According to r2SCAN+rVV10, Ag3NbTe2S2 (space group Cmm2) has a formation energy of -0.4 eV/atom.